DFT results

At the SCAN level, LaTi2O6 (I-42m) shows a computed E_gap of 0.00 eV.
According to v2-sregTM, the (10-10) surface of Mg2Ga (P-62m) (6.7 Å film) has a computed E_gap of 0.00 eV.
At the HSE12s level, a (110)-oriented tetragonal Y₅RuAg₄ surface (P4/mmm) (d_slab = 9.9 Å) shows a computed E_gap of 0.00 eV.
According to DFT (LDA), a (100)-oriented tetragonal In₂Ga₂AlAs₅ surface (I4̄m2) (d_slab = 4.1 Å) has a computed E_gap of 1.41 eV.
According to GW (G0W0@PBEsol), MgBe2S3 (Cc) has a computed E_gap of 4.19 eV.
At the DFT (r2SCAN) level, a (110)-oriented film of Ba₂SrZn (thickness of about 8 Å, with substitution of the outermost Ba by La) shows a computed E_gap of 0.00 eV.
According to DFT (LDA), the (110) surface of TaNbMo2 (P4/mmm) (6.8 Å film) has a computed E_gap of 0.00 eV.
According to hybrid DFT (HSE06), a (112̄0)-oriented hexagonal Y₂Ni₂Te surface (P6̄m2) (d_slab = 6.0 Å) has a computed E_gap of 0.00 eV.